Simulation summary

Gd2BrCl3 (P3m1) by r2SCAN+rVV10 (remark: the magnetic order is undecided) -> total magnetic moment per atom 2.67 μB/atom
RbClO4 (I41/amd) by DFT-PBE -> mass per unit volume 2.86 g/cm³, energy above the convex hull of competing phases 31 meV/atom, cohesive energy 3.08 eV/atom [expt.: RbClO4 (Pnma): density 3.01 g/cm³]
TiCoSi (Pnma), double counting: fixed, kelvin: 600 by PBEsol+DMFT at 600 K with a fixed double counting, paramagnetic -> Eg (DMFT, paramagnetic) 0.0 eV, m*/m_band (DMFT) 1.3, DMFT electronic specific heat coefficient per formula unit 8.9 mJ/(mol K²), max. long-lived local moment mz (DMFT, PM phase) 0.2 μB, highest DMFT-calculated instantaneous local moment along the quantization axis 1.62 μB
FePdF6 (P-1) by r2SCAN+U -> site magnetic moment (max.) 3.99 μB, saturation magnetization 0.46 T, energy change from FM to the most stable non-FM ordering 3 meV per magnetic atom
Mn3O5(OH) (Cm) by r2SCAN+U+rVV10 -> computed band gap 0.96 eV
CsMnS2 (I-42d) by r2SCAN+rVV10 -> V/N 28.3 Å³ per atom
Pd7Cd4As6 (Im-3m) by DFT-r2SCAN -> V/N 17.5 Å³ per atom
Si4ONH13 (P1) by r2SCAN+D4 -> mass per unit volume 1.18 g/cm³
Cr2O2(TeO3) (Ama2) by r2SCAN+U -> site magnetic moment (max.) 2.44 μB, saturation magnetization 0.00 T, energy change from FM to the most stable non-FM ordering -1 meV per magnetic atom
Ni2AlSi (I4/mmm) by DFT-PBE -> mass per unit volume 6.21 g/cm³, energy above the convex hull of competing phases 50 meV/atom, cohesive energy 4.90 eV/atom, N(EF) 0.30 per eV per atom
MoMn3B4 (Pm) by DFT-r2SCAN -> V/N 9.1 Å³ per atom
L12 Pd3Pt by DFT-PBE -> total magnetic moment per atom 0.00 μB/atom
NaMgPt2Zn4 (P4/mmm) by DFT-r2SCAN -> total magnetic moment per atom 0.00 μB/atom
DyTl (Pm-3m) by DFT-PBE (remark: 4f moments left out) -> total magnetic moment per atom 0.00 μB/atom
NaFeO2 (R3) by r2SCAN+U -> formation energy per atom -1.72 eV/atom [expt.: Na2Fe2O4 (phase not stated): formation enthalpy -1330.5 kJ/mol (298 K)]
CsAu3SbP (R3m) by DFT-HSE06 -> V/N 35.9 Å³ per atom